According to HSE12s, the (010) surface of YC (C2/m) (3.5 Å film) (remark: doubtful: it includes the strain energy of another functional's geometry) has a surface energy of 1.30 J/m².
At the SevenNet-0 (machine-learned potential) level, the (101) facet of MgV2Ir3 intermetallic (No. 123) (d_slab = 8.2 Å) shows a surface energy of 2.27 J/m².
At the hybrid DFT (HSE06) level, the (11-20) facet of PdNi3In6 intermetallic (No. 156) (d_slab = 6.6 Å) (remark: doubtful: it includes the strain energy of another functional's geometry) shows a surface energy of 1.02 J/m².
According to r²SCAN+SOC, the (001) surface of TaPt2 (Immm) (12.7 Å film) has a surface energy of 2.47 J/m².
According to HSE12, the ordered MgIn0.75Ga0.25(110) surface (No. 123) (d_slab = 9.1 Å) (remark: doubtful: it includes the strain energy of another functional's geometry) has a surface energy of 0.66 J/m².
According to HISS, the (010) facet of potassium copper niobium selenide (K2CuNbSe4) (No. 70) (d_slab = 6.7 Å) (remark: doubtful: it includes the strain energy of another functional's geometry) has a surface energy of 0.17 J/m².
At the SevenNet-0 (machine-learned potential) level, the ordered Li3As0.5Sb0.5(11-20) surface (No. 187) (d_slab = 11.2 Å) shows a surface energy of 0.47 J/m².
At the r²SCAN+D3(BJ) level, the (11-20) surface of RbLuO2 (P63/mmc) (8.5 Å film) shows a surface energy of 1.24 J/m².
At the r²SCAN+rVV10 level, the (110) facet of Ta2MoFe intermetallic (No. 225) (d_slab = 8.8 Å) (remark: doubtful: it includes the strain energy of another functional's geometry) shows a surface energy of 3.28 J/m².
According to PET-OMAD-S (machine-learned potential), the (010) facet of barium copper telluride (BaCu2Te2) (No. 62) (d_slab = 6.6 Å) has a surface energy of 0.48 J/m².
According to DFT (r2SCAN), the (100) facet of U2Pt2In intermetallic (No. 127) (d_slab = 11.5 Å) (remark: not the ground state; doubtful: it includes the strain energy of another functional's geometry) has a surface energy of 1.55 J/m².
At the DFT (r2SCAN) level, the (100) surface of SrMgSn (Pnma) (4.0 Å film) shows a surface energy of 0.87 J/m².
At the PET-OMat-S (machine-learned potential) level, the (100) facet of Fe7Ga3 intermetallic (No. 12) (d_slab = 12.7 Å) shows a surface energy of 1.71 J/m².
According to PBEsol+D3, the ordered ZnS0.8Te0.2(100) surface (No. 82) (d_slab = 4.3 Å) (remark: doubtful: it includes the strain energy of another functional's geometry) has a surface energy of 0.98 J/m².
At the MACE-MPA-0 (machine-learned potential) level, the (100) facet of hafnium cobalt germanide (Hf2CoGe2) (No. 127) (d_slab = 9.3 Å) shows a surface energy of 1.83 J/m².
According to DFT (r2SCAN), the (010) facet of bismuth gallium oxide (BiGaO3) (No. 26) (d_slab = 5.9 Å) has a surface energy of 1.10 J/m².
At the rev-vdW-DF2 level, the (100) facet of Rh2Pt intermetallic (No. 139) (d_slab = 9.5 Å) (remark: doubtful: it includes the strain energy of another functional's geometry) shows a surface energy of 2.71 J/m².
According to DFT-PBEsol, the (001) facet of titanium tantalum germanide (TiTa2Ge6) (No. 21) (d_slab = 13.5 Å) has a surface energy of 2.15 J/m².
According to SG4, the (11-20) surface of Ba2Ag2AsSb (P-6m2) (7.0 Å film) (remark: doubtful: it includes the strain energy of another functional's geometry) has a surface energy of 0.78 J/m².
At the HISS level, the (0001) facet of La3Co3Bi intermetallic (No. 176) (d_slab = 10.6 Å) (remark: doubtful: it includes the strain energy of another functional's geometry) shows a surface energy of 1.14 J/m².
At the hybrid DFT (HSE06) level, the In2BPAs2(100) surface (No. 44) (d_slab = 7.6 Å) (remark: doubtful: it includes the strain energy of another functional's geometry) shows a surface energy of 0.32 J/m².
According to r²SCAN+D4, the La2OS2(010) surface (No. 36) (d_slab = 22.9 Å) (remark: doubtful: it includes the strain energy of another functional's geometry) has a surface energy of 0.99 J/m².
According to DFT-PBEsol, the (10-10) facet of yttrium cobalt germanide (Y2Co3Ge) (No. 194) (d_slab = 9.0 Å) has a surface energy of 1.72 J/m².
According to DFT (LDA), the (11-20) surface of Pd2Cu7 (P-31m) (9.0 Å film) (remark: doubtful: it includes the strain energy of another functional's geometry) has a surface energy of 2.12 J/m².